HSE06 gives HfZr₂Pt₄Sb₄ [#121] a calculated max. energy gap near E_F of 1.270 eV and a calculated E_LUMO − E_HOMO of 1.270 eV. PBEsol predicts that SrSbO₃ [#146] has a one-third of the trace of the high-frequency dielectric tensor of 4.620, an orientationally averaged refractive index in the long-wavelength limit of 2.150 and a refractive index difference n_e − n_o of -0.237. PBEsol gives the (11-20) surface of Pb2SnSTe2 [P3m1] (11.0 Å film) a CBM depth below vacuum of 4.01 eV. HSE03 predicts that v_Sr (q = 0) in SrFe₂P₄ [#139] (simulation box of 28 atoms) has a N(E) within ~0.4 eV of E_F of 0.431 states/eV per atom. optB88-vdW predicts that La_Ba (q = 0) (site 2 of 2) in Ba₃LaSn₂O₉ [#164] (simulation box of 30 atoms) has a N(E) within ~0.4 eV of E_F of 0.574 states/eV per atom. optPBE-vdW gives SrZnSi [P-6m2] a volume per atom of 24.5 Å^3/atom. PET-MAD-S 1.6 (machine-learned potential) predicts that v_Ga (q = 0) (site 4 of 4) in Sr₂Zn₃Ga₅ [#115] (supercell size: 30 atoms, reference: pure elements) has a defect formation energy of 1.20 eV. LDA predicts that Hf_Zr in SrZrP₂O₈ [#2] (sublattice concentration 1/4) has a calculated max. energy gap near E_F of 4.208 eV and a calculated E_LUMO − E_HOMO of 4.208 eV.